With r²SCAN, we obtain for Ti3AlB4 [P-6m2] a density of 4.15 g/cm³, an energy above competing phases of 12 meV/atom, a cohesive energy of 6.24 eV/atom and a states at Fermi level of 0.28 per eV per atom.

With r²SCAN, we obtain for Na<sub>2</sub>BaZrS<sub>4</sub> (sodium barium zirconium sulfide) [I-42d] a highest vibration at Γ, without the longitudinal shift of 399 cm⁻¹, a frequency of the strongest infrared line of 376 cm⁻¹, a share of the strongest infrared line in the strength of all of 44 %, a strength of the strongest infrared line of 1169 km/mol per formula unit and a strength per volume of all the infrared lines of 12.81 km/mol per Å³.

Calculations on Cu<sub>2</sub>PtBr<sub>6</sub> (copper platinum bromide) [P-31m] with r2SCAN+rVV10 yield a density of 6.56 g/cm³, an energy above competing phases of 61 meV/atom and a cohesive energy of 2.90 eV/atom.

Calculations on CsPO<sub>2</sub>S [P-1] with HSE yield a computed band gap of 5.56 eV.